First-principles data

| compound | symmetry | method | result |
|---|---|---|---|
| CsSbF6 | P63mc | GGA-PBE | ΔH_f -2.53 eV atom⁻¹ |
| TlSO3F | R-3m | HSE | computed direct band gap 5.99 eV |
| ScHf3N5 | Cm | an optimally tuned hybrid with spin-orbit coupling | computed band gap 1.72 eV |
| tetragonal KMnWF₆ | P4mm | r2SCAN+U | ΔH_f -2.77 eV atom⁻¹ |
| monoclinic CuAsO₄ | C2/c | r²SCAN | ΔH_f -0.93 eV atom⁻¹ |
| cubic K₂HoIO₆ | Fm3̄m | GGA-PBE | ΔH_f -1.67 eV atom⁻¹ |
| cubic Os₂CrGe | Fm3̄m | r²SCAN | maximum local magnetic moment 2.20 Bohr magnetons; magnetisation μ_0M 0.00 T; magnitude of the spin polarisation P at the Fermi energy 0.0 %; energetic preference for ferromagnetism over the lowest-lying alternative ordering -56 meV per magnetic atom |
| KOsO2F2 | I4/mcm | a test of r2SCAN+rVV10's magnetic order (no splitting calculated) | average altermagnetic splitting ⟨ΔE⟩ from HSE06 0.000 eV |
| tetragonal Tl₃Bi₂O₄I₃ | P4/mmm | r2SCAN+rVV10 | magnetization M 0.00 μ_B/atom |
| orthorhombic GaSi₂P | Pmm2 | r²SCAN | cell volume per atom 20.2 Å3/atom |
| tetragonal Tc₄AlSi₃ | I4/mmm | r²SCAN | ΔH_f -0.40 eV atom⁻¹ |
| tetragonal KFe(CN₂)₂ | I4̄2d | r²SCAN | mass per unit volume 1.88 g cm⁻³; energy relative to the most stable decomposition products 54 meV atom⁻¹; E_coh 5.16 eV atom⁻¹ |